Simulation summary

- Sr2PdAg3Sn4 intermetallic (P-4m2, no. 115): r2SCAN bare intraband plasma frequency ħω_p 5.12 eV, lowest of the three principal unscreened plasma energies 3.39 eV, lowest plasmon energy 11.33 eV, negative of the ratio of the real to the imaginary part of the permittivity at 633 nm 1.1, solar-weighted absorptance of an optically thick sample 35 %, light transmittance τv of a 10 nm layer 52 %
- Mg3Au12Ga intermetallic (P4/mmm, no. 123): r2SCAN bare intraband plasma frequency ħω_p 6.89 eV, lowest of the three principal unscreened plasma energies 6.40 eV, negative of the ratio of the real to the imaginary part of the permittivity at 633 nm 1.1, solar-weighted absorptance of an optically thick sample 23 %, light transmittance τv of a 10 nm layer 39 %, spectral width of the hyperbolic regime 0.00 eV
- La3Pd2Ga3 (P-62m): r2SCAN bare intraband plasma frequency ħω_p 3.69 eV, lowest of the three principal unscreened plasma energies 2.90 eV, lowest plasmon energy 12.68 eV, negative of the ratio of the real to the imaginary part of the permittivity at 633 nm 0.52, solar-weighted absorptance of an optically thick sample 38 %, light transmittance τv of a 10 nm layer 29 %
- scandium zirconium arsenide ScZrAs2 (I4_1/amd, no. 141): r2SCAN bare intraband plasma frequency ħω_p 4.57 eV, lowest of the three principal unscreened plasma energies 3.61 eV, lowest plasmon energy 18.00 eV, solar-weighted absorptance of an optically thick sample 54 %, light transmittance τv of a 10 nm layer 38 %, spectral width of the hyperbolic regime 0.00 eV
- barium zinc platinum oxide Ba2ZnPtO6 (Fm-3m, no. 225): r2SCAN bare intraband plasma frequency ħω_p 1.20 eV, lowest plasmon energy 0.62 eV, width of the transparent region above the plasmon frequency 0.00 eV, solar-weighted absorptance of an optically thick sample 78 %, light transmittance τv of a 10 nm layer 83 %, mean ε2 over 800–2500 nm (interband only, no Drude term) 4.5
- VMo3Cr4 (Pmmm): r2SCAN bare intraband plasma frequency ħω_p 5.96 eV, lowest of the three principal unscreened plasma energies 5.67 eV, lowest plasmon energy 10.89 eV, solar-weighted absorptance of an optically thick sample 38 %, light transmittance τv of a 10 nm layer 11 %, spectral width of the hyperbolic regime 0.00 eV
- palladium vanadium sulfide Pd3VS4 (P-43m, no. 215): r2SCAN bare intraband plasma frequency ħω_p 2.61 eV, lowest plasmon energy 12.87 eV, solar-weighted absorptance of an optically thick sample 63 %, light transmittance τv of a 10 nm layer 49 %, mean ε2 over 800–2500 nm (interband only, no Drude term) 8.2
- Y2NiCu3 (Pmm2): r2SCAN bare intraband plasma frequency ħω_p 4.84 eV, lowest of the three principal unscreened plasma energies 4.14 eV, lowest plasmon energy 12.57 eV, negative of the ratio of the real to the imaginary part of the permittivity at 633 nm 0.58, solar-weighted absorptance of an optically thick sample 33 %, light transmittance τv of a 10 nm layer 32 %
- ruthenium arsenide Ru2As3 (C2/m, no. 12): r2SCAN bare intraband plasma frequency ħω_p 2.85 eV, lowest of the three principal unscreened plasma energies 2.06 eV, lowest plasmon energy 21.96 eV, solar-weighted absorptance of an optically thick sample 52 %, light transmittance τv of a 10 nm layer 24 %, spectral width of the hyperbolic regime 0.00 eV
- BaPt2In2 intermetallic (C2/c, no. 15): r2SCAN bare intraband plasma frequency ħω_p 3.72 eV, lowest of the three principal unscreened plasma energies 3.06 eV, lowest plasmon energy 10.36 eV, negative of the ratio of the real to the imaginary part of the permittivity at 633 nm 0.52, solar-weighted absorptance of an optically thick sample 42 %, light transmittance τv of a 10 nm layer 39 %
- Au3SnBi3 intermetallic (R-3, no. 148): r2SCAN+rVV10 bare intraband plasma frequency ħω_p 3.90 eV, lowest of the three principal unscreened plasma energies 3.81 eV, lowest plasmon energy 11.10 eV, negative of the ratio of the real to the imaginary part of the permittivity at 633 nm 0.46, solar-weighted absorptance of an optically thick sample 31 %, light transmittance τv of a 10 nm layer 16 %
- cerium nickel nitride Ce2NiN2 (I4/mmm, no. 139): r2SCAN bare intraband plasma frequency ħω_p 1.95 eV, lowest of the three principal unscreened plasma energies 1.12 eV, lowest plasmon energy 13.49 eV, solar-weighted absorptance of an optically thick sample 56 %, light transmittance τv of a 10 nm layer 29 %, spectral width of the hyperbolic regime 0.00 eV